Formula; Case; Functional; Remark; Result
InGaZnO4 quenched into the amorphous state at 3 K ps⁻¹; "In atom (bonded to 5 O; 3.29 Å from the defect) at an O vacancy (charge +2; the missing O was bonded to 1 In and 1 Ga; nearest metals In at 2.3 Å, Zn at 2.9 Å, Ga at 3.1 Å, In at 3.2 Å and In at 3.3 Å)"; HSE06 on r2SCAN geometries; "such values missed their lab check, which had only other elements; a learned potential made the glass; includes a lasting rearrangement of the glass"; indium-115 quadrupolar coupling C_Q -213 MHz
In-Ga-Zn oxide (amorphous, 4:1:1 metal atomic ratio); "In atom (bonded to 6 O; to 5 O without the defect; 3.29 Å from the defect) at an O vacancy (charge +2; the missing O was bonded to 2 In and 1 Zn; nearest metals Zn at 1.9 Å, In at 1.9 Å, In at 2.3 Å, In at 3.1 Å and In at 3.2 Å)"; LAK on r2SCAN geometries; "such values missed their lab check, which had only other elements; a learned potential made the glass"; indium-115 quadrupolar coupling C_Q 84 MHz
amorphous In-Zn-O with In:Zn = 5:1; "In atom (bonded to 4 O and 1 H; to 5 O without the defect; 2.01 Å from the defect) at an O vacancy with one H 3.4 Å away (charge -1; as H on metal; the missing O was bonded to 3 In and 1 Zn; the metals nearest to the vacant site are In at 1.7 Å, In at 2.0 Å, In at 2.4 Å, In at 2.5 Å and Zn at 3.7 Å)"; LAK on r2SCAN geometries; "such values missed their lab check, which had only other elements; a learned potential made the glass; the structure isn't a minimum in HSE06; it may ionize in a larger cell; metals trap two of the electrons, and in HSE06 such forms are almost never as stable as charge +1"; indium-115 quadrupolar coupling C_Q 124 MHz
In-Ga-Zn oxide (amorphous, 3:1:1 metal atomic ratio); "In atom (bonded to 6 O; 2.57 Å from the defect) at interstitial H (charge -1; as a hydroxyl; nearest metals Zn at 2.5 Å, In at 2.6 Å, In at 2.6 Å, Ga at 2.6 Å and In at 2.9 Å)"; LAK on r2SCAN geometries; "such values missed their lab check, which had only other elements; a learned potential made the glass; metals trap two of the electrons, and in HSE06 such forms are almost never as stable as charge +1; includes a lasting rearrangement of the glass"; indium-115 quadrupolar coupling C_Q 140 MHz
amorphous In-Ga-Zn oxide (In:Ga:Zn = 2:3:1); "In atom (bonded to 6 O; 3.77 Å from the defect) at interstitial H (charge +1; as a hydroxyl; nearest metals Ga at 2.4 Å, Ga at 2.7 Å, Ga at 2.7 Å, Ga at 3.4 Å and In at 3.5 Å)"; HSE06 on r2SCAN geometries; "such values missed their lab check, which had only other elements; a learned potential made the glass"; indium-115 quadrupolar coupling C_Q -317 MHz
amorphous In-Ga-O with In:Ga = 2:1; "In atom (bonded to 6 O; to 5 O without the defect; 3.56 Å from the defect) at an O vacancy (charge +2; the missing O was bonded to 4 In; nearest metals In at 2.1 Å, In at 2.2 Å, In at 2.4 Å, In at 2.7 Å and In at 3.2 Å)"; HSE06 on r2SCAN geometries; "such values missed their lab check, which had only other elements; a learned potential made the glass"; indium-115 quadrupolar coupling C_Q -187 MHz
amorphous In-Zn-O with In:Zn = 2:1; "In atom (bonded to 5 O; to 6 O without the defect; 3.43 Å from the defect) at an O vacancy (charge 0; the missing O was bonded to 3 In; nearest metals In at 1.9 Å, In at 2.0 Å, In at 2.5 Å, Zn at 3.0 Å and Zn at 3.1 Å)"; HSE06 on r2SCAN geometries; "such values missed their lab check, which had only other elements; a learned potential made the glass"; indium-115 quadrupolar coupling C_Q 247 MHz
amorphous In-Zn-O with In:Zn = 1:3; "In atom (bonded to 5 O; to 6 O without the defect; 2.34 Å from the defect) at an O vacancy holding one H (charge -1; as H on metal; the missing O was bonded to 2 In and 2 Zn; nearest metals Zn at 2.1 Å, In at 2.2 Å, In at 2.3 Å, Zn at 2.8 Å and Zn at 3.0 Å)"; HSE06 on r2SCAN geometries; "such values missed their lab check, which had only other elements; a learned potential made the glass; it may ionize in a larger cell; metals trap two of the electrons, and in HSE06 such forms are almost never as stable as charge +1"; indium-115 quadrupolar coupling C_Q 271 MHz
amorphous In-Ga-O with In:Ga = 3:1; "In atom (bonded to 5 O; 3.67 Å from the defect) at an O vacancy holding two H (charge +2; as one H on metal and a hydroxyl; the missing O was bonded to 4 In; nearest metals In at 2.2 Å, In at 2.2 Å, In at 2.2 Å, In at 2.7 Å and In at 3.8 Å)"; LAK on r2SCAN geometries; "such values missed their lab check, which had only other elements; a learned potential made the glass"; indium-115 quadrupolar coupling C_Q 228 MHz
In-Ga-Zn oxide (amorphous, 2:1:3 metal atomic ratio); "In atom (bonded to 5 O and 1 H; to 6 O without the defect; 2.03 Å from the defect) at an O vacancy holding one H (charge +1; as H on metal; the missing O was bonded to 2 In and 1 Ga; nearest metals In at 2.1 Å, In at 2.3 Å, Ga at 2.7 Å, Zn at 3.0 Å and Ga at 3.2 Å)"; r2SCAN; "such values missed their lab check, which had only other elements; a learned potential made the glass; includes a lasting rearrangement of the glass; the sign means little, as η is near 1"; "indium-115 quadrupolar coupling C_Q -199 MHz; quadrupole asymmetry parameter η 0.98"
amorphous In-Ga-Zn oxide (In:Ga:Zn = 3:2:1); "In atom (neighbours O at 2.05, 2.07, 2.14, 2.16 and 2.28 Å; nearest metal Ga at 2.85 Å; 2.43 Å from the defect) at an O vacancy (charge +2; the missing O was bonded to 4 In; nearest metals In at 2.4 Å, In at 2.4 Å, In at 2.6 Å, In at 2.7 Å and Ga at 3.3 Å)"; r2SCAN; "such values missed their lab check, which had only other elements; a learned potential made the glass; includes a lasting rearrangement of the glass"; "indium-115 quadrupolar coupling C_Q 262 MHz; quadrupole asymmetry parameter η 0.74"
a-In2O3; "In atom (bonded to 7 O; to 6 O without the defect; 3.93 Å from the defect) at an O vacancy (charge +2; the missing O was bonded to 3 In; nearest metals In at 2.3 Å, In at 2.3 Å, In at 2.6 Å, In at 3.0 Å and In at 3.5 Å)"; HSE06 on r2SCAN geometries; "such values missed their lab check, which had only other elements; a learned potential made the glass; includes a lasting rearrangement of the glass"; indium-115 quadrupolar coupling C_Q 169 MHz